We ran PET-OMat-S (machine-learned potential) on a neutral silver-on-indium antisite defect in Ag3In (P-3m1) (36-atom cell, Ag-rich) and found that its formation energy E_f is -0.14 eV. We ran PBEsol on a neutral vacant zinc site (site 2 of 3) in ordered Cd0.2Hg0.2Zn0.6S (Cm) (30-atom cell, from the pure elements) and found that its formation energy E_f is 3.75 eV. We ran PBEsol on a neutral vacant phosphorus site (site 2 of 5) in ordered In0.8Al0.2P (Cm) (30-atom cell, from the pure elements) and found that its formation energy E_f is 2.43 eV. We ran PBE on a neutral vacant oxygen site (site 2 of 6) in ordered Hf0.25Zr0.75O2 (Pmm2) (24-atom cell, from the pure elements) (remark: doubtful: it includes the strain energy of another functional's geometry) and found that its formation energy E_f is 5.82 eV.